Sc3Pt2Au3 (P-62m) / r²SCAN / CIELAB lightness: 77 / CIELAB a*: -3 / CIELAB b*: 6 / C*ab: 7
Cs2NiP2 (Cmcm) / r2SCAN+rVV10 / number of electrons in occupied 5p states per Cs atom: 5.9 / VBM-referenced center of mass of the occupied Cs 5p partial DOS: -10.09 eV / number of electrons in occupied 3d states per Ni atom: 8.9 / VBM-referenced center of mass of the occupied Ni 3d partial DOS: -1.43 eV / number of electrons in occupied 3p states per P atom: 4.0 / VBM-referenced center of mass of the occupied P 3p partial DOS: -3.10 eV
SiAsS (P-1) / r2SCAN+rVV10 / mean Bader atomic volume of silicon: 10.3 Å3 / mean Bader atomic volume of arsenic: 28.4 Å3 / mean Bader atomic volume of sulfur: 31.0 Å3
Sc5Au4Zn (P4/mmm) / r²SCAN / DOS at EF with SOC: 0.62 per eV per atom